First-principles data

## potassium copper indium selenide (K4CuIn5Se10) [P-1]
r2SCAN+rVV10 results
calculated band gap: 1.86 eV